Simulation summary

Si diffusion along the Σ7 (21-30)[0001] symmetric tilt grain boundary in hcp Ru was studied in DFT (r2SCAN) (remark: this method missed its lab check), where its segregation energy relative to the most stable site in bulk Ru (negative = favourable) equals -1.37 eV.